Within HISS, C at an interstitial site near the interface of nitrided SiO$_2$ on 4H-SiC(11$\bar{2}$0) (0.9 Å deep into amorphous SiO$_2$ (interface 2), Q = +2 bonded to 1 N, Q = -2 bonded to 1 H + 1 O + 2 Si) (remark: one site in one model; one charge is only metastable; includes a wider rearrangement of the stack; the defect moves or rebonds away from this site; the same calculation in HSE06 missed its lab check) is found to have a position of the -1/-2 charge transition level relative to the valence-band maximum of 4H-SiC of 4.17 eV.